Compound; Space group; System; Method; Remark; Electronic density of states near the Fermi level (within about 0.4 eV) [states/eV per atom]
MoW3Te8; Pm; As_Te (site 1 of 8), dopant: As, 12.5%; MS2; -; 0.321
Hf3CN2; P-3m1; P_C, substitution level 1/4; vdW-DF-C09; -; 0.291
ScNbSi; Fmmm; Al_Si, dopant: Al, 25%; r2SCAN meta-GGA; -; 0.664
L12 NbRu3; Pm-3m; Ru_Nb^0, 32-atom simulation cell; DFT (PBE); -; 1.085
PbSi4CGe4; Imm2; Sb substituting for Ge (site 1 of 4), 12.5% Sb; DFT (PBEsol); -; 0.181
Ti3Ta3Al2C4; P3m1; -; DFT (PBEsol); -; 0.338
fluorite-type CoSi2; -; Ga_Si, substitution level 1/16; DFT (PBE); -; 0.406
HfTi3N4; Pmmm; V_Hf^0, 32-atom simulation cell; DFT (PBE); -; 0.387
InGaNAs; R3m; -; SCAN; -; 0.253
L21 NbRu2Al; -; -; optB88-vdW; -; 0.120
Sn2S3Te; P3m1; V_S^0 (site 3 of 3), 24-atom simulation cell; rev-vdW-DF2; -; 0.277
TaMoSSe3; P3m1; with +1% equibiaxial strain applied parallel to (0001); r2SCAN meta-GGA; doubtful; 0.358